Simulation summary

PBE+D3(BJ) predicts that a sheet of 3R-MoS2 (R3m) (1 layer) has a cleavage energy of 0.5 J/m².